monoclinic tantalum niobium carbide Ta2Nb5C7 (space group No. 12) (C2/m order with 38% unlike pairs) was studied in TPSS, where its density of states within about 0.4 eV of the Fermi energy equals 0.343 states/eV per atom.
As measured, unstrained MnAu (distorted CsCl type, P4/mmm) has an ordered moment of 3.5 μB (for Mn). Within PW91, cubic Mn-Au compound MnAu (space group No. 221) (on the lattice of MnHg) is found to have a density of states within about 0.4 eV of the Fermi energy of 0.563 states/eV per atom and a largest local magnetic moment (spin contribution) of 4.337 μB.
trigonal hafnium zirconium chromium nitride HfZr3Cr2N6 (space group No. 164) (on the lattice of HfZr3Mo2N6) was studied in PBEsol (remark: doubtful), where its density of states within about 0.4 eV of the Fermi energy equals 0.742 states/eV per atom.
Within TPSS, SbB5P6 (space group Amm2) is found to have a density of states within about 0.4 eV of the Fermi energy of 0.276 states/eV per atom.
Within r²SCAN, tetragonal Co-Ag-Al compound CoAgAl2 (space group No. 123) (spins ferromagnetic) is found to have a density of states within about 0.4 eV of the Fermi energy of 0.249 states/eV per atom, a spin polarisation in the vicinity of the Fermi level of 12.49 % and a largest local magnetic moment (spin contribution) of 0.777 μB.
Within LDA, orthorhombic Mo2C (at 5 GPa) is found to have a density of states within about 0.4 eV of the Fermi energy of 0.542 states/eV per atom.
monoclinic cobalt platinum nickel silicide CoPtNi6Si8 (space group No. 6) (at 5 GPa) was studied in PBEsol, where its density of states within about 0.4 eV of the Fermi energy equals 0.269 states/eV per atom.
Within LDA, SnGeTe4 (space group Cmc21) is found to have a density of states within about 0.4 eV of the Fermi energy of 0.414 states/eV per atom.
Within PBEsol, VSi5C6 (space group P-4m2) (+1.5% uniaxial strain along [001]) is found to have a density of states within about 0.4 eV of the Fermi energy of 0.211 states/eV per atom, a strain energy of 1.914 meV per atom and a uniaxial stress (+ tensile, − compressive) of 4.216 GPa.
Within PBE, trigonal tantalum niobium vanadium nitride Ta3Nb3V2N8 (space group No. 156) is found to have a density of states within about 0.4 eV of the Fermi energy of 0.132 states/eV per atom.
monoclinic WTa7C6Si2 (space group No. 8) (+1.6% uniaxial strain along [001]) was studied in LAK, where its density of states within about 0.4 eV of the Fermi energy equals 0.354 states/eV per atom.
Within SCAN, trigonal Ge2Sc2Te5 (space group No. 156) is found to have a density of states within about 0.4 eV of the Fermi energy of 0.188 states/eV per atom.
cubic barium antimonide Ba4Sb3 (space group No. 220) was studied in r2SCAN+rVV10 (remark: doubtful), where its density of states within about 0.4 eV of the Fermi energy equals 0.641 states/eV per atom.
Within PBEsol, orthorhombic manganese iron phosphide MnFeP2 (space group No. 26) is found to have a density of states within about 0.4 eV of the Fermi energy of 0.695 states/eV per atom, a spin polarisation in the vicinity of the Fermi level of -29.35 %, a largest local magnetic moment (spin contribution) of 0.608 μB and an energy difference ΔE with respect to the Pmn21 ordered configuration of 1.491 meV per atom.
Within LDA, monoclinic Au-Ag-Cu-In compound AuAg2Cu2In7 (space group No. 3) (at 6 GPa) is found to have a density of states within about 0.4 eV of the Fermi energy of 0.345 states/eV per atom.
Within PBEsol, Ti2CN (space group P3m1) (+2.4% uniaxial strain along [0001]) is found to have a density of states within about 0.4 eV of the Fermi energy of 0.320 states/eV per atom.